Computed values

We ran the study of adsorption in HSE06+D4 (starting from r2SCAN's structures) on the (110) surface of CaCu3Al2 in Cmmm and found that its adsorption energy of NH by HSE06+D4 is -0.89 eV, its adsorption energy of NH2 by HSE06+D4 is -0.66 eV and its adsorption energy of NH less that of NH2 by HSE06+D4 is -0.22 eV.